Calculations on Be3WN4 (Pnma, no. 62) with r2SCAN meta-GGA yield a bulk modulus B_0 of 181 GPa. Calculations on K2Y4Sn2S11 (P4/ncc, no. 130) with r2SCAN+rVV10 yield a total magnetic moment per atom of 0.00 Bohr magnetons per atom. With r2SCAN+U, we obtain for ZnNiGeO4 (P4_122, no. 91) a bulk modulus B_0 of 193 GPa. Calculations on the (021) surface of Sb(BF4)F4 (Cmcm, no. 63) with r2SCAN+rVV10 yield an E_surf of 0.13 J/m².